When the Mn_Nb defect in bcc Nb is calculated with PBEsol (remark: this method makes the host too soft in shear; this method missed its lab check), the slope of the defect formation energy versus biaxial strain in the (110) plane (tensile positive) is 41 meV/% and the slope of defect formation energy vs. axial tensile strain, uniaxial stress in the [100] direction is 26 meV/%.